r²SCAN+rVV10 on rev-vdW-DF2 geometries gives an ordered monolayer of the thiol C10H5F17S (R-SH → RS* + ½ H2, R = 1H,1H,2H,2H-perfluorodecyl) on bare TiC(100) (2.68 molecules per nm², 1 per cell) (remark: not checked against measurements) an average reaction energy per adsorbate (uncoated surface and gas as reference, negative = favourable) of -1.76 eV and a substrate workfunction (WF) before SAM deposition of 4.54 eV.
PBEsol (partly with r²SCAN force constants) + T-matrix predicts that the point defect F_O in monoclinic hafnium oxide (3-fold O site, q = +1) (remark: not checked against measurements; the defect's scattering is probably a little low; a charged defect's resonance can depend on the cell's size; the host's anharmonic force constants fit less well than usual) has a lowest resonance frequency in phonon scattering from the phase shifts, including broad resonances of 6.6 THz.
DFT-HSE06 gives the (Vac_Si–As_Si) defect complex in 4H-silicon carbide (lowest-energy structure taken separately for each charge) (remark: not checked against measurements) a formation energy relative to the unstrained crystal at -1.5% hydrostatic volume strain, charge -3, Fermi energy at the valence band edge of 151 meV, a formation energy relative to the unstrained crystal at +1.5% hydrostatic volume strain, charge -3, Fermi energy at the valence band edge of -161 meV, a strain-induced shift in formation energy under -2% in-plane biaxial strain on (001), q = -3, E_F = E_VBM of 114 meV, a strain-induced shift in formation energy under +2% in-plane biaxial strain on (001), q = -3, E_F = E_VBM of -778 meV, an E_form(ε = -1%) − E_form(ε = 0), uniaxial σ ∥ [100], q = -3, E_F = E_V, lowest-energy orientation of -129 meV and an E_form(ε = +1%) − E_form(ε = 0), uniaxial σ ∥ [100], q = -3, E_F = E_V, lowest-energy orientation of -207 meV.
DFT-HSE06 gives V_O defect in the interface region of GeO2 on Ge(001) (4.8 Å from interface 1 in a-GeO2, coordinated by 2 Ge) (remark: one site in one model; shallow levels aren't counted) a stable charge state throughout the Ge band gap of 0.00 e.
DFT-r2SCAN gives an O atom (bonded to 1 In and 3 Zn; to 1 In and 2 Zn without the defect; 2.77 Å from the defect) at an O vacancy holding one H (charge +1; as H on metal; the missing O was bonded to 1 In and 3 Zn; nearest metals Zn at 1.8 Å, Zn at 2.0 Å, In at 2.4 Å, Zn at 2.5 Å and Zn at 3.0 Å) in a-In-Zn-O (cation ratio In:Zn = 1:3) (remark: such values missed their lab check; a learned potential made the glass; the sign means little, as η is near 1) an electric quadrupole coupling constant C_Q of the O-17 nucleus of 2.95 MHz and an electric field gradient asymmetry parameter of 0.95.
RPBE//rev-vdW-DF2 predicts that SiBr3(ads) on the mixed Sc–Si termination of ScSi(010) (unit cell edges c < a < b) (remark: the same calculation in rev-vdW-DF2 missed its lab check) has a formation energy E_f with respect to gaseous HBr, SiH4 and H2 of -3.77 eV.
RPBE//rev-vdW-DF2 predicts that Si2H6/Si-terminated Mo3Si(110) with an Cl precoverage of 8.9 nm⁻² (slab area 1.35 × 10⁻¹⁴ cm² per cell) (remark: the same calculation in rev-vdW-DF2 missed its lab check on clean surfaces; an adsorbed state may be short-lived) has an adsorption energy E_ads (negative = bound) of 0.12 eV.
HSE06 ΔSCF on r²SCAN geometries gives a Ga atom (neighbours O at 1.86, 1.90, 1.94, 2.07 and 2.08 Å; nearest metal Ga at 3.15 Å) in a-In-Ga-O (cation ratio In:Ga = 2:1) (pristine structure from quench run 4) (remark: not checked against measurements; a learned potential made the glass) a ΔE_B(Ga 2p) with respect to the pristine-film Ga average of 0.44 eV.
DFT-r2SCAN gives the point defect Cr_i in tungsten carbide (WC) in P-6m2 (remark: not checked against measurements) a heat of solution of Cr from bulk chromium of 7.90 eV.
ωB97M-V//ωB97X-D3(BJ) gives the product complex of the gas-phase protolysis Hf(N(CH3)2)4 + (CH3)3CNH2 → Hf((CH3)3CNH)(N(CH3)2)3 + HN(CH3)2 (multiplicity: singlet) (remark: not checked against measurements) an enthalpy at 298 K with respect to the infinitely separated reactants of -70.8 kJ mol⁻¹.
DFT-HSE06 gives the point defect Vac_Ca in calcium fluoride (CaF2) in Fm-3m (spin state with total moment 0 μB for defect charge 0 and 1 μB for defect charge -1) (remark: a lower electronic state was found; one vibration describes it poorly; such barriers missed their lab check, and real ones can be far lower) an E_b,p (classical, CC diagram, q = -1 before capture) of 0.35 eV and an activation barrier for capture of a hole at charge -1, Marcus model of 0.36 eV.
rev-vdW-DF2 predicts that Ti(CH3)Cl3* + Si* → Ti(CH3)Cl2* + SiCl* on the Si/Ti-terminated Ti5Si3(0001) surface (remark: the program warned about an electronic state; the barrier may be too low, as DFT didn't follow the whole path) has a Ti-Cl bond length in the transition state (breaking bond) of 3.10 Å, a Cl-Si bond length in the transition state (forming bond) of 2.47 Å, a ν_imag of the transition state (magnitude, slab frozen) of 86 cm-1, a net adsorbate charge at the transition state from Bader analysis of -1.24 e and a ΔE_ZPE‡ for the forward reaction of -0.06 eV.
r²SCAN on r²SCAN+rVV10 geometries gives a surface Ta atom (bonded to 10 Ta, and to 2 F of the adsorbate; 0.1 Å above the adsorbate-free surface's top heavy atom) beside reacted XeF2 (split into Xe (with no bond to the surface) and 2 × F (on Ta)) on clean Ta(110) (coverage = 0.81/nm2) (remark: other products may be lower) a Ta Bader charge (ground state) of 0.37 e and a final-state partial charge on Ta from Bader analysis, including the charge of the core hole of -0.29 e.
r²SCAN molecular dynamics predicts that the recoil ejection of AlF from the surface of (110) surface of aluminum, initially bare, with 1.1 fluorine atoms added per square nanometer (T = 0 K, supercell area 0.90 nm², one trajectory following a 2.492 eV outward normal recoil of the whole AlF species, with its Al atom 1.68 Å deeper than the topmost atom and 7 Al–Al bonds to the surface) has a rise in potential energy 16.52 fs into the simulation of 0.35 eV, a rise in potential energy 35.39 fs into the simulation of 0.95 eV, a rise in potential energy 58.28 fs into the simulation of 1.50 eV, a rise in potential energy 84.43 fs into the simulation of 1.84 eV and a rise in potential energy 120.39 fs into the simulation of 2.12 eV.
DFT-r2SCAN predicts that an O atom (bonded to 1 In and 2 Ga; 3.70 Å from the defect) at an O vacancy (charge 0; the missing O was bonded to 3 Ga; nearest metals Ga at 1.5 Å, Ga at 1.7 Å, Ga at 2.5 Å, Ga at 3.3 Å and Ga at 3.5 Å) in amorphous In-Ga-Zn-O (In:Ga:Zn = 1:4:1) (remark: not checked against measurements; a learned potential made the glass; with the core hole its sign may differ) has an initial-state O 1s core-level shift (CLS) from the mean O binding energy in the defect-free film of 0.46 eV and an initial-state O 1s core-level shift (CLS) from the same atom's binding energy in the pristine structure of -0.03 eV.
r²SCAN+rVV10 with HSE06 band edges gives the point defect Pd_Hf in CdI2-type hafnium disulfide (growth conditions chosen to minimise the dopant's formation energy, chemical potentials of -0.79 eV (Pd) and -5.1 eV (Hf) referenced to the elements) (remark: not checked against measurements) a defect formation energy of the 0 charge state for E_F at the valence band edge of 1.05 eV and an E_form (E_F at midgap) of 1.05 eV.